Computed values

According to DFT (r2SCAN), strontium silver ruthenium oxide (SrAgRu₂O₈) (space group C2/m) has a Curie temperature of 92 K, a mean-field estimate of the ordering temperature of 119 K, a Curie–Weiss temperature of 119 K and a bandwidth of the spin-wave dispersion of 60 meV.
At the r2SCAN+rVV10 level, FeRuSb6 (space group C2/m) shows an average Fe Bader charge of 0.16 e, an average Ru Bader charge of -0.50 e and an average Sb Bader charge of 0.06 e.
At the DFT (r2SCAN) level, nickel gold germanide (Ni₄Au₂Ge₇) (space group C2/m) shows a mean atomic volume of 15.6 Å3/atom.
At the r2SCAN shifted to the HSE06 gap with spin–orbit coupling level, potassium lead beryllium bromide (K₂PbBeBr₆) (space group R3) shows a refractive index at 589 nm (E ⊥ c) of 1.87 and a nc(589 nm) of 1.79.
According to r2SCAN+U, CaFeTeO₆ (space group P312) has an effective mass of electrons in the (001) plane of 2.6 m0 and an electron effective mass along c of 3.9 m0.
At the r2SCAN+rVV10 level, BaSrPd2As2 (space group P-3m1) shows a mean atomic volume of 24.6 Å3/atom.
According to DFT (r2SCAN), strontium germanide (Sr₃Ge₅) (space group Cmcm) has a calculated energy gap of 0.00 eV.
At the DFT (r2SCAN) level, Zr2CoNi (space group P-1) shows a 4d-projected local density of states at the Fermi level per eV per zirconium atom of 0.93, a 3d-projected local density of states at the Fermi level per eV per cobalt atom of 0.56 and a 3d-projected local density of states at the Fermi level per eV per nickel atom of 0.31.
According to r2SCAN+U shifted to the HSE06 gap, sodium manganese vanadium oxide (NaMnVO₄) (space group Cmcm) has a n (E ∥ a, λ = 589 nm) of 2.06, a n (E ∥ b, λ = 589 nm) of 2.15 and a nc(589 nm) of 2.05.
According to r2SCAN+rVV10, intermetallic Pr₃MnBi₅ (space group P6₃/mcm) has a distance between the nearest manganese and bismuth atoms of 2.96 Å, a shortest Bi–Bi bond length of 3.23 Å and a distance between the nearest praseodymium and bismuth atoms of 3.24 Å.
At the r2SCAN+rVV10 shifted to the HSE06 gap level, strontium cadmium iodide (Sr₂CdI₆) (space group P-31m) shows a refractive index at 589 nm (E ⊥ c) of 2.06 and a nc(589 nm) of 2.02.
According to r2SCAN+rVV10, intermetallic La₆FeBi₂ (space group Fm-3m) has an ε1 at 633 nm of 6.6 and a dielectric loss factor ε″ at 633 nm wavelength of 18.
According to DFT (r2SCAN), Sc2Hf3TiN6 (space group C2/m) has an ε1 at 633 nm of -8.4 and a dielectric loss factor ε″ at 633 nm wavelength of 2.8.
According to r2SCAN+rVV10, C₁₃H₁₂N₂O₃ (space group P-1) has a ⟨V_Bader⟩(C) of 9.4 Å3, a ⟨V_Bader⟩(H) of 5.9 Å3, a ⟨V_Bader⟩(O) of 14.6 Å3 and a ⟨V_Bader⟩(N) of 14.8 Å3.
According to r2SCAN+U, Fe(TeO₃)F (space group P2₁/c) has a first-order pressure coefficient of the electronic gap of -15.0 meV/GPa, a calculated volume deformation potential of the band gap aV of 0.94 eV, a calculated volume deformation potential of the minimum direct band gap of 0.90 eV, a volume dependence of the magnetic moment, ∂ln m/∂ln V of 0.04 and a B of 62.5 GPa.
At the hybrid DFT (HSE06) level, C₁₄H₁₂BF₂NO₂ (space group Cc) shows a calculated energy gap of 2.93 eV.
According to DFT (r2SCAN), Cs3Hg2CdF9 (space group P-3m1) has an effective mass of electrons in the (001) plane of 0.40 m0 and an electron effective mass along c of 0.43 m0.
At the DFT (r2SCAN) level, Ti2MnNiPt2Ga2 (space group P-4m2) shows a volume dependence of the magnetic moment, ∂ln m/∂ln V of 2.25 and a B of 155 GPa.
According to DFT (r2SCAN), Y10Ge3Sb3 (space group P-62m) has an unscreened free-electron (Drude) plasma energy of 2.17 eV, a smallest principal Drude plasma energy ħω_p of 2.05 eV, a lowest bulk plasmon energy of 14.62 eV, a solar absorptivity of the opaque material of 55 %, a luminous transmittance of a 10 nm thick film of 34 % and a width of the hyperbolic frequency range of 0.00 eV.
At the r2SCAN with spin–orbit coupling level, intermetallic TaFe₄Ru (space group F-43m) shows a Ta orbital moment for magnetization along the a axis of -0.028 Bohr magnetons, a Fe orbital moment for magnetization along the a axis of 0.057 Bohr magnetons and a Ru orbital moment for magnetization along the a axis of 0.065 Bohr magnetons.
At the DFT (r2SCAN) level, intermetallic SrAu₁₀Sn (space group Pmmm) shows a 4d-projected local density of states at the Fermi level per eV per strontium atom of 0.32, a 5d-projected local density of states at the Fermi level per eV per gold atom of 0.10, a 5s-projected local density of states at the Fermi level per eV per tin atom of 0.067 and a 5p-projected local density of states at the Fermi level per eV per tin atom of 1.24.
At the r2SCAN+rVV10 shifted to the HSE06 gap level, NaCrGeSe3 (space group P21/m) shows a refractive index at 589 nm in a direction 32° from the a axis of 3.06, a refractive index n for 589 nm light polarised at 21° to the c axis of 3.73 and a n (E ∥ b, λ = 589 nm) of 3.97.
At the hybrid DFT (HSE06) level, Ni(AsF₆)₂ (space group P-1) shows a maximum absolute site-projected moment within Ni spheres of 1.78 Bohr magnetons.
At the DFT (r2SCAN) level, nickel zinc silicide (Ni₃Zn₂Si) (space group Cmmm) shows a distance between the nearest nickel and silicon atoms of 2.36 Å and a distance between the nearest nickel and zinc atoms of 2.42 Å.
According to DFT (r2SCAN), intermetallic Nb₅VW₄ (space group P4/mmm) has a distance between the nearest niobium and tungsten atoms of 2.77 Å and a distance between the nearest niobium and vanadium atoms of 2.79 Å.
According to r2SCAN+rVV10, PuI2F (space group R3m) has a total magnetic moment per atom of 1.25 μ_B/atom.
According to r2SCAN+U+rVV10, sodium bismuth manganese chloride (NaBiMnCl₆) (space group P-31c) has a CBM effective mass of 1.60 m0.
At the DFT (r2SCAN) level, scandium gallium sulfide (Sc₆GaS₅) (space group C2/m) shows a distance between the nearest scandium and gallium atoms of 2.62 Å and a distance between the nearest scandium and sulfur atoms of 2.63 Å.
At the DFT (r2SCAN) level, strontium indium niobium oxide (Sr₂InNbO₆) (space group Fm-3m) shows a calculated minimum vertical gap between the valence and conduction bands of 4.19 eV.
According to DFT (r2SCAN), lanthanum nickel phosphide (La₃Ni₆P₅) (space group Pmmn) has an average La Bader charge of 1.53 e, an average Ni Bader charge of -0.03 e and an average P Bader charge of -0.89 e.
According to DFT (r2SCAN), intermetallic Ba₃PtIn₃Sn₂ (space group P-62m) has an unscreened free-electron (Drude) plasma energy of 2.71 eV, a smallest principal Drude plasma energy ħω_p of 2.46 eV, a lowest bulk plasmon energy of 10.71 eV, a plasmonic quality factor −ε1/ε2 at 633 nm of 0.18, a solar absorptivity of the opaque material of 45 % and a luminous transmittance of a 10 nm thick film of 27 %.
According to DFT (r2SCAN), Ti5VZn4 (space group P4/mmm) (remark: With all its spins parallel, the crystal lies 65 meV per spin above this order in r2SCAN, which is far less than in the model. So its spins don't follow the model, and none of these values can be relied on) has an AFM ordering temperature (TN) of 227 K, a mean-field estimate of the ordering temperature of 702 K, a bandwidth of the spin-wave dispersion of 312 meV and a spin-wave velocity along the fastest direction of 34 km s⁻¹.